Computed values

Within PBEsol, a neutral niobium vacancy (V_Nb) (site 1 of 2) in a sheet of SnTiNb2S8 (cell size N_atoms = 36) (remark: doubtful) is found to have a workfunction of 5.74 eV.
Within r2SCAN+D3(BJ), the (11-20) surface of Zr4GeC2S (space group P-6m2) (8.4 Å film) is found to have a workfunction of 3.20 eV.